Sc4Ag2ZnGa [R-3m, #166] by DFT (r2SCAN) -> incompressibility 87 GPa
Mo2Se3S [P3m1, #156] by r2SCAN+rVV10 -> incompressibility 52 GPa
SrMgGa3 [I-4m2, #119] by DFT (r2SCAN) -> incompressibility 52 GPa
Fe3Ge2O8 [P2_1/c, #14] by r2SCAN+U -> incompressibility 141 GPa
YAuO3 [P21/m] by DFT (r2SCAN) -> incompressibility 124 GPa
C14H9Cu2N5S2 [P-1, #2] by r2SCAN+rVV10 -> incompressibility 26 GPa
MnNbO4 [Pm, #6] by r2SCAN+U -> incompressibility 104 GPa
Mn6Ni16P7 [Fm-3m] by DFT (r2SCAN) -> incompressibility 196 GPa